{"formula": "rhombohedral Al₂TeSe", "sg": "No. 160", "case": "fixed Ga₂TeSe cell", "xc": "HSE06+D3(BJ)", "theoretical band gap [eV]": 1.5}